With ωB97M-V//ωB97X-D3(BJ), we obtain for the gas-phase silylation reaction ScBr3 + Si2H6 → Sc(SiH3)Br2 + SiH3Br (remark: not checked against measurements; the saddle lies below the separated products) an enthalpy of the singlet transition state relative to the separated reactants at 298 K of 95.2 kJ mol⁻¹. With r2SCAN-D4//PBE0-D3(BJ), we obtain for the gas-phase reaction In(NHMe)3 → InH(NHMe)2 + HN=CH2 (remark: not checked against measurements) a HTS − H_reactants at 298 K, single step of 146.3 kJ mol⁻¹. With PW6B95-D3(BJ)//ωB97X-D3(BJ), we obtain for the vapor-phase ligand metathesis of IrF6 with AlCl3 giving IrClF5 and AlCl2F (remark: not checked against measurements; strong spin-orbit coupling is left out) a ΔH‡(298 K) from separated reactants on the quartet surface of 14.4 kJ mol⁻¹. Calculations on the bimolecular oxidative-addition reaction between RhCl(CO)(g) and CH3CH2I(g) producing Rh(C2H5)ClI(CO)(g) with r2SCAN-D4//ωB97X-D3(BJ) (remark: the same calculation in ωB97M-V missed its lab check on activation energies; backside and radical paths weren't searched) yield an enthalpy of the singlet transition state relative to the separated reactants at 298 K of -71.6 kJ mol⁻¹. Calculations on the gas-phase reaction Mo(NtBu)2(Me-amd)2 + NH3 → Mo(NtBu)2(NH2)(Me-amd) + HMe-amd (Me-amd: N,N'-dimethylacetamidinato) with ωB97M-V (remark: not checked against measurements; the saddle lies below the separated products; the barrier from the reactants' complex may be much higher) yield a single-step enthalpy of the transition state relative to separated reactants at 298 K of 23.9 kJ mol⁻¹, an activation Gibbs energy ΔG‡ at 298 K and 1 bar for a single step, with separated reactants as the zero of energy of 80 kJ mol⁻¹, an activation Gibbs energy ΔG‡ at 500 K and 1 bar for a single step, with separated reactants as the zero of energy of 116 kJ mol⁻¹, an activation Gibbs energy ΔG‡ at 700 K and 1 bar for a single step, with separated reactants as the zero of energy of 151 kJ mol⁻¹ and a S(TS) − ΣS(separated reactants) at 298 K and 1 bar, one step of -187 J/(mol K). With ωB97M-V//ωB97X-D3(BJ), we obtain for the gas-phase addition pathway from VOCl3 + NH3 to V(NH2)(OH)Cl3 (remark: not checked against measurements) an enthalpy of the singlet transition state relative to the separated reactants at 298 K of 172.9 kJ mol⁻¹. Calculations on the gas-phase reaction Ru(cyclo[CHCHCHCHN])(EtCp) + Si(OH)(NH2)3 → Ru(OSi(NH2)3)(EtCp) + cyclo[CHCHCHCHNH] (second reactant: a molecular model of a silanol on nitride; surface modeled: silicon nitride) with ωB97M-V//ωB97X-D3(BJ) (remark: not checked against measurements; the saddle lies below the separated products; another of the model's groups binds in the highest saddle, which may lie too low; part of the path wasn't followed, so the barrier may be higher) yield an enthalpy of the singlet transition state relative to the separated reactants at 298 K of 72.2 kJ mol⁻¹. Calculations on the gas-phase abstraction Ir(acac)(cod) + OH → Ir(CH3C(O)CHC(CH2)O)(cod) + H2O (acac: acetylacetonate, cod: 1,5-cyclooctadiene) with PW6B95-D3(BJ)//ωB97X-D3(BJ) (remark: the same calculation in ωB97M-V missed its lab check on activation energies; part of the path wasn't followed, so the barrier may be higher) yield an activation enthalpy at 298 K relative to the separated reactants on the doublet surface of -24.5 kJ mol⁻¹. With PBE0-D3(BJ), we obtain for the gas-phase reaction SnMe3(OtBu) → SnMe3(OH) + Me2C=CH2 (remark: not checked against measurements) a HTS − H_reactants at 298 K, single step of 240.7 kJ mol⁻¹ and a ΔS^‡ for one step at 298 K, 1 bar of 13 J/(mol K). With CCSD(T)//ωB97X-D3(BJ), we obtain for the bimolecular gas-phase abstraction step H + MoCl5 → MoCl4 + HCl (remark: the same calculation in ωB97M-V missed its lab check on activation energies; its basis overbinds saddles with such heavy atoms, so the barrier is probably too low) an activation enthalpy at 298 K relative to the separated reactants on the triplet surface of 0.2 kJ mol⁻¹. Calculations on the gas-phase reaction AsH3 + HF → AsH2F + H2 with CCSD(T)//PBE0-D3(BJ) (remark: not checked against measurements; the barrier from the reactants' complex may be much higher) yield a single-step enthalpy of the transition state relative to separated reactants at 298 K of 243.0 kJ mol⁻¹. Calculations on the gas-phase reaction Hf(nPr)Cl3 → HfHCl3 + propene with r2SCAN-D4//PBE0-D3(BJ) (remark: not checked against measurements; the saddle lies below the separated products) yield a HTS − H_reactants at 298 K, single step of 111.9 kJ mol⁻¹.